According to DFT (r2SCAN), P substituting for Si at the coincidence interface of B20 CoSi(001) with N-terminated TiN(111) (preferred site, area per solute 1.15 nm², surface cell ratio 6:15, relative rotation 0°, residual TiN strain 1.5% / -2.4%) (remark: an idealized interface, with no sites tried inside the TiN; r2SCAN probably overstates its magnetism; may not be fully relaxed; the host has moments that may be an artifact; the interface was relaxed in a higher electronic state) has a d_min(P-Co) at the P solute of 2.16 Å, a d_min(P-Si) at the P solute of 2.53 Å, a d_min(P-N) at the P solute of 2.93 Å, a Q_Bader(P solute) of -0.37 e and a Voronoi polyhedral volume of the P solute atom of 11.0 Å³.